Calculated properties

At the PBEsol+DMFT level, Sc3FeC4(010) surface [Immm] (6.5 Å thin film) shows a largest long-lived d-shell local moment in the paramagnetic state of 1.197 μB, a largest instantaneous d-shell magnetic moment of 2.102 μB and a mass enhancement m*/m of 1.718. At the PBEsol+DMFT level, HfTaNb [Cm] shows a largest long-lived d-shell local moment in the paramagnetic state of 0.174 μB, a largest instantaneous d-shell magnetic moment of 1.743 μB and a mass enhancement m*/m of 1.054. At the PBEsol+DMFT level, a slab model of the (100) surface of TiPd2Sn (~8 Å thick ({110} of the parent tetragonal lattice), outermost Pd replaced by Rh) shows a largest long-lived d-shell local moment in the paramagnetic state of 0.770 μB, a largest instantaneous d-shell magnetic moment of 1.727 μB and a mass enhancement m*/m of 1.469. At the PBEsol+DMFT level, a substitutional Mn impurity at the Si site (site 1 of 7) in 21R-SiC (dopant: Mn, 14.3%) shows a largest long-lived d-shell local moment in the paramagnetic state of 2.224 μB and a largest instantaneous d-shell magnetic moment of 2.739 μB.